Calculated properties

According to hybrid DFT (HSE06), a (100) thin film of Ni<sub>4</sub>Pd<sub>4</sub>Rh (film thickness ~8 Å, plane indexed on the ordered lattice, Co replacing the outermost Ni atoms) has a density of states within about 0.2 eV of the Fermi level of 0.252 states/eV per atom, a spin polarisation near the Fermi level of -8.17 % and a largest spin moment on one atom of 2.432 μB.
At the PET-OMat-S+D3(BJ) (machine-learned potential) level, tellurium substituting for chlorine (2-fold site) in NbCl<sub>3</sub>I (C2/m, #12) (sublattice concentration 1/18) shows a substitution energy of 2.13 eV.
According to r2SCAN+SOC, W substituting for Si in Nb5Si3 (P63/mcm) (1 in 12) has a density of states within about 0.4 eV of the Fermi level of 0.610 states/eV per atom.
According to PBEsol+D3(BJ), a 2D form of BiTe<sub>2</sub> (C2/m, #12) (thickness of 2 layers) has a calculated band gap of 0.63 eV.
At the r2SCAN+D3(BJ) level, niobium substituting for hafnium (site 2 of 4) in Hf<sub>4</sub>S<sub>5</sub>Se<sub>3</sub> (P3m1, #156) (sublattice concentration 1/12) shows a substitution energy of 2.34 eV.
At the SevenNet-0 (machine-learned potential) level, a neutral lithium-on-thallium antisite in TlLiNa<sub>2</sub>Cl<sub>6</sub> (R3, #146) (pure-element reservoirs, 40-atom supercell) shows a formation energy of 0.44 eV.
According to rVV10, a sheet of VSiTe (P4/nmm) (1 layer) has a cleavage energy of 0.52 J/m2.
According to HSE12, the (100) surface of TiRh5Zn2 (I4/mmm) (3.9 Å film) has a work function of 4.72 eV.